First-principles data

At the RPBE level, B_Si at the coincidence interface of tetragonal MoSi₂(110) with elemental Ti(0001) (solute coverage 1 atom per 0.71 nm², 4:9 coincidence cell, 0.1° rotation, Ti strained 2.8% and 2.5%) (remark: not checked against measurements; an idealized interface, with no sites tried inside the Ti; a lower structure may exist; a lower, rearranged form isn't counted; the solute relaxes over 1 Å off that site) shows a segregation energy from a substitutional site in bulk MoSi2 (negative if bound) (most stable site) of -0.95 eV.
According to r2SCAN meta-GGA, a Hg-on-Al substitution in α-alumina (space group R-3c, #167) (μ_tot(q = 0) = 1 μB, μ_tot(q = -1) = 0 μB) (remark: such values missed their lab check) has an emission width at 0 K (electron capture at charge 0) of 0.57 eV.
At the r2SCAN molecular dynamics level, one impact of a neutral 15 eV Ar atom on GaN(0001), with three Cl for every four top Ga atoms (incident along the normal, on a line that passes 1.42 Å from Cl 1.8 Å above the top and 0.16 Å from Ga 0.1 Å below the top, slab at 0 K) (remark: one trajectory, not a mean) shows a greatest depth of the Ar (below the host's highest atom, negative above it) of -1.34 Å, a closest approach of the projectile to any Cl atom of 2.04 Å, a closest approach of the projectile to any Ga atom of 2.01 Å, a closest approach of the projectile to any N atom of 2.36 Å, a greatest recoil energy of any of the slab's N atoms of 0.23 eV and a greatest recoil energy of any of the slab's Ga atoms of 1.23 eV.
According to r2SCAN+rVV10, the band of the umbrella of CH3 bonded to Si (2 modes per cell) at the reacting site after the step O-H* + SiMe3(NEt2) → O-SiMe2(NEt2)* + CH4 on (101)-oriented alpha-cristobalite SiO₂ with 4.9 Q3 Si-OH surface sites per nm² (in-plane cell area of 1.6 nm²) (remark: such values missed their lab check in r2SCAN+rVV10; the product may have lower forms) has a harmonic wavenumber of the band's lowest mode of 1272 cm-1 and a harmonic wavenumber of the band's highest mode of 1280 cm-1.
At the RPBE level, interfacial diffusion of Pd at the Rh(111)/α-quartz SiO₂(0001) coincidence interface with O termination (coincidence-site match of 13:4 surface cells, θ = 13.9°, SiO₂ strain -1.5%, -1.5%) (remark: the same calculation in r2SCAN missed its lab check; an idealized interface) shows a migration barrier of the pair of substitutional Pd and a vacancy on Rh sites (along [-101]) of 2.01 eV, a migration barrier of the pair of substitutional Pd and a vacancy on Rh sites (along [1-21]) of 2.01 eV, a migration barrier of the Pd interstitial or interstitialcy (along [-101]) of 1.49 eV and a migration barrier of the Pd interstitial or interstitialcy (along [1-21]) of 1.49 eV.
At the DD-r2SCAN level, a F-on-O substitution in HfZrO₄ (HZO) (space group Pc, #7) (O site, 1 Hf + 2 Zr neighbours at a mean 2.11 Å, net moment 0 μB at charge +1 and 1 μB at charge 0, metastable form at charge +1) (remark: the carrier changes its orbital on the way; from an extrapolated curve; such barriers missed their lab check, and real ones can be far lower) shows a classical capture barrier from the configuration-coordinate curves (electron capture at charge +1) of 0.01 eV and a Marcus capture barrier (electron capture at charge +1) of 0.02 eV.
According to r2SCAN on r2SCAN+rVV10 geometries, a C atom (in C2H5S; bonded to 3 H and C) of reacted EtSH (split into C2H5S (on Y) and H (on O)) on hydroxylated cubic bixbyite Y₂O₃(111) (3.1 bridging OH/nm²) (surface concentration Γ = 0.52 nm⁻²) (remark: other products may be lower) has a Bader charge of C (ground state) of -0.01 e, a Bader charge of C (with the core hole, counting its charge) of -1.10 e and an adsorbate's gain of Bader electrons with the core hole (which overstates the charge transfer) of 0.14.
According to harmonic transition-state theory on rev-vdW-DF2, the reaction Mo(N(CH3)2)4* → Mo(CH3NCH2)(N(CH3)2)3* + H* on Mo(321) precovered with 3.0 N(CH3)2 per nm² (in-plane cell area 1.67 nm²) (remark: this method missed its lab check on clean surfaces' barriers; may be too fast, as any rise to the separated fragments isn't counted) has a log10 of the forward rate constant in s⁻¹ (200 °C) of 9.2, a log10 of the forward rate constant in s⁻¹ (300 °C) of 9.8, a log10 of the forward rate constant in s⁻¹ (400 °C) of 10.3 and a log10 of the reaction probability per collision from the gas (300 °C, if the layer doesn't block it) of 0.0.
According to PBEsol at r2SCAN's lattice, O on N's site next to Y on Al's site in wurtzite AlN (space group P63mc) (charge -1, C1 but nearly Cs symmetry) has a mean distance from O to 2 Al neighbours (for the defect's O) of 1.774 Å.
At the r2SCAN meta-GGA level, an ordered alloy with Ni on 1 of 16 W sites in W (tungsten) (space group Im-3m, #229) (W₁₅Ni cell in Pm-3m, no net charge) (remark: good to about 1 Å³) shows a volume change per Ni atom (from the pure host) of -4.0 Å³.
At the r2SCAN + T-matrix and Boltzmann transport level, a La-on-C substitution in 4H-silicon carbide (space group P6₃mc, #186) (4H polytype, La on the hexagonal C site and relaxed off it, q = +2, 1 unpaired electron, carrier scattering excluded, 1e20 defects/cm³, averaged over directions) (remark: this method missed its lab check on dopants that give free carriers; the defect's scattering is probably a little low; leaves out scattering by the defect's spin or reorientation) shows a reduction of the lattice thermal conductivity at 300 K of 73 % and an added thermal resistivity at 300 K of 6.4 m K/kW.
At the PBEsol ΔSCF on r2SCAN geometries level, a complex of a Lu-on-Hf substitution and a Zr-on-Hf substitution in monoclinic hafnium oxide (space group P2₁/c, #14) (charge -1, atom: Zr with 7 O at 2.00 to 2.28 Å, part of the defect) (remark: such values missed their lab check, which had only other elements) shows a core-level Zr 3d binding-energy shift (relative to Zr on Hf's site at charge 0) of -0.30 eV.
According to HSE06 on r2SCAN geometries, an O atom (bonded to 1 In and 2 Ga; 3.59 Å from the defect) at interstitial H (charge +1; as a hydroxyl; nearest metals Ga at 2.5 Å, In at 2.6 Å, In at 2.8 Å, In at 2.8 Å and In at 3.1 Å) in a-In–Ga–Zn–O with cation ratio In:Ga:Zn = 2:3:1 (remark: such values missed their lab check; a learned potential made the glass) has a quadrupole coupling C_Q of ¹⁷O of 3.88 MHz.
At the binary-encounter-Bethe (BEB) theory on G0W0 levels//ωB97X-D3(BJ) level, gaseous SO2H2 (name: dihydridodioxosulfur) (remark: not checked against measurements) shows an electron energy at the peak of the ionization cross section of 90 eV.
According to HISS, an O vacancy with added S near the interface of amorphous ZrO2 on amorphous Al2O3 (0.1 Å into the amorphous Al2O3 from interface 1) (remark: one site in one model; the passivant doesn't stay bonded at the defect; includes a wider rearrangement of the stack; an unsure charge correction; the same calculation in HSE06 missed its lab check) has a transition level above valence band of amorphous ZrO2 (+6/+2) of 2.64 eV.
At the HSE06 hybrid DFT level, a complex of a F-on-O substitution and a Ti-on-Zr substitution in monoclinic zirconia (charge -1, spin 1, on the O site with 3 Zr at a mean 2.09 Å, about C1 symmetry, nucleus: O with 3 Zr at 2.12 to 2.20 Å and 1 Ti at 2.24 Å, 2.24 Å from the atom with the most spin) shows an isotropic ¹⁷O hyperfine coupling a of 2.24 MHz, an axial ¹⁷O hyperfine coupling b (A∥ = a + 2b) of -0.77 MHz, a quadrupole coupling eQVzz/h of ¹⁷O of -0.75 MHz, a field-gradient asymmetry η of 0.47, a net spin on the atom (in its Voronoi cell) of 0.034 electrons and a net s spin on the atom (in its PAW sphere) of -0.001 electrons.
According to HSE06-D3(BJ)//r2SCAN+rVV10, the reaction O-H* + Zn(acac)2 → O-Zn(acac)* + Hacac (first ligand exchange) on hydroxylated wurtzite ZnO(0001), with 5.6 bridging OH per nm² (1.08 nm² cell) (remark: not checked against measurements; a bond of the adsorbed molecule has already changed; the polar slab has an unscreened field) has an adsorption energy before reaction (negative if bound) of -2.23 eV.
At the RPA@PBEsol//r2SCAN+rVV10 level, Sn_4 on monolayer h-BN (not reacted with the substrate) (remark: not checked against measurements; its convergence wasn't tested) shows an energy of the heaped or upright form less the flat-lying form of 0.28 eV.
At the G0W0@ωB97X-D3(BJ)//ωB97X-D3(BJ) level, gaseous MoEtCl4 (name: tetrachloro(ethyl)molybdenum) (remark: not checked against measurements) shows a binding energy of occupied level 1 (counted from the highest, with levels of like energy grouped) of 9.0 eV, a binding energy of occupied level 2 (counted from the highest, with levels of like energy grouped) of 10.4 eV, a binding energy of occupied level 3 (counted from the highest, with levels of like energy grouped) of 10.8 eV, a binding energy of occupied level 4 (counted from the highest, with levels of like energy grouped) of 11.1 eV, a binding energy of occupied level 5 (counted from the highest, with levels of like energy grouped) of 11.4 eV and a binding energy of occupied level 6 (counted from the highest, with levels of like energy grouped) of 11.7 eV.
At the PBEsol on r2SCAN geometries level, dissolved Pd in Ta2C (space group P-3m1) (rich limits set by the pure elements or spontaneous vacancies, ignoring other compounds) (remark: the same calculation in r2SCAN missed its lab check) shows an equilibrium activation energy of diffusion by Ta vacancies, from its most stable site (Ta-rich) of 7.87 eV and an equilibrium activation energy of diffusion by Ta vacancies, from its most stable site (C-rich) of 6.87 eV.
According to r2SCAN meta-GGA, He hopping between interstitial positions in TiAl (titanium aluminide) (space group P4/mmm, #123) (He surrounded by 1 Ti and 2 Al at the rate-determining saddle point for three-dimensional diffusion) (remark: run without spin, though r2SCAN would give the crystal moments) has a shortest He-Ti distance of 1.70 Å, a shortest He-Al distance of 2.05 Å, a distance of He from the nearest ideal Ti site of 1.38 Å and a length of He's hop of 1.65 Å.
At the PBEsol (partly with r2SCAN force constants) + T-matrix and Boltzmann transport level, Ta on Ga's site in ZnInGaO4 (space group R3m) (ordered model, charge +2, no free-carrier scattering, 1e20 defects/cm³) (remark: the same calculation in r2SCAN missed its lab check on dopants that give free carriers; the defect's scattering is probably a little low; the real, disordered material conducts heat much less well) shows a lattice thermal conductivity at 300 K (along c) of 14.5 W/(m K).
At the PBEsol ΔSCF on HSE06 geometries level, a Si atom (bonded to 4 O at 1.57 to 1.82 Å; 2.7 Å from the defect's centre; 5.3 Å into the amorphous SiO2 from the interface) at an O vacancy (charge +2; 4.3 Å into the amorphous SiO2 from the interface) in a stack of SiO₂ on (1-100) GaN (remark: atoms' shifts narrowly missed their lab check; one small model of the interface; the frozen core made Si's shifts 12% too large in test molecules) shows a final-state (screening) part of the Si 2p shift (relative to the mean line inside the amorphous SiO2 without the defect) of -0.10 eV.
According to r2SCAN+rVV10, an orthorhombic (Pca2_1) HfO₂(001) ferroelectric capacitor with Mo(110) electrodes at zero bias (8 cation planes thick, bcc Mo strained to fit the film, abrupt single-domain model, polarization counted from cubic fluorite, with 1/2 N added for each outermost cation at its top interface, polarized away from the top interface, planes counted from the interface that the polarization points away from) (remark: not checked against measurements) has a density of states at the Fermi level in cation plane 1 of 0.054 per eV per cation, a density of states at the Fermi level in cation plane 2 of 0.0031 per eV per cation, a density of states at the Fermi level in cation plane 3 of 0.00018 per eV per cation, a density of states at the Fermi level in cation plane 4 of 1.5e-05 per eV per cation, a density of states at the Fermi level in cation plane 5 of 4.4e-05 per eV per cation and a density of states at the Fermi level in cation plane 6 of 0.00064 per eV per cation.